First-principles data

Sn3GeSe8 (C2); WC; hole mass (harmonic mean over directions) 0.341 m_e; energy of mixing from GeSe2 and SnSe2 in the I-42d structure 0.337 meV/atom
Be2PN3 (Cmc21); GLLB-SC; hole mass (harmonic mean over directions) 1.023 m_e
ScGaAl2N4 (Cmmm); DFT-PBEsol; hole mass (harmonic mean over directions) 0.593 m_e; shear modulus (Hill average) 156.9 GPa; Young's modulus (Hill average) 386.2 GPa; Poisson's ratio (Hill average) 0.231; longitudinal speed of sound in a polycrystal 9.484 km/s
NaLi2AcP2 (P-3m1); DFT-PBEsol; hole mass (harmonic mean over directions) 0.440 m_e; shear modulus (Hill average) 42.23 GPa; Young's modulus (Hill average) 100.0 GPa; elastic constant C11 113.2 GPa; elastic constant C12 25.45 GPa
TlCuTe (P4/nmm); DFT (LDA) (remark: doubtful: it relaxed to a cell whose proportions differ from the given one's by over 8%); hole mass (harmonic mean over directions) 0.449 m_e
LuAlWO6 (P312); mBEEF; hole mass (harmonic mean over directions) 1.797 m_e
TiSi2C3 (P63mc); DFT (LDA); hole mass (harmonic mean over directions) 0.747 m_e
CaGeCl4 (C2/m); r2SCAN+rVV10; hole mass (harmonic mean over directions) 1.169 m_e
AgAlTe2 (P42/m); DFT-r2SCAN; hole mass (harmonic mean over directions) 0.640 m_e
Ba2SeH2 (P-3m1); optB88-vdW; hole mass (harmonic mean over directions) 0.651 m_e
MgGe2S2Se (Immm); LAK (remark: doubtful); hole mass (harmonic mean over directions) 0.161 m_e
Li5TlO4 (P2/m); DFT-r2SCAN (remark: doubtful); hole mass (harmonic mean over directions) 1.522 m_e
LiLu2O3H (Immm); PBEsol+U; hole mass (harmonic mean over directions) 0.743 m_e
Cu2SnS3 (Cmc21); DFT-HSE06; hole mass (harmonic mean over directions) 0.448 m_e [measured: Cu2SnS3 (phase not stated): hole mass = 1.8 m_e]
Sn2PtS6 (C2/m); rVV10; hole mass (harmonic mean over directions) 0.471 m_e; shear modulus (Hill average) 24.49 GPa; Young's modulus (Hill average) 61.28 GPa; Poisson's ratio (Hill average) 0.251
ZnGe3O4 (Pmm2); MS-PBEl; hole mass (harmonic mean over directions) 0.675 m_e